Simulation summary

* Bi3InSe6 (Cmc21), (110) surface, 8.9 Å film: PBEsol valence band maximum below the vacuum level 5.5 eV
* F<sub>2</sub>I<sub>2</sub>O<sub>6</sub>Sn (P2<sub>1</sub>), sheet, 1 layer: optB88-vdW valence band maximum below the vacuum level 8.1 eV
* MgPb6S7 (C2/m), (100) surface, 12.9 Å film: optB86b-vdW valence band maximum below the vacuum level 4.7 eV
* Tl2ZrBr6, (001) film, about 12 Å thick (on the ordered crystal's own axes), with I for the outermost Br: PBEsol valence band maximum below the vacuum level 6.3 eV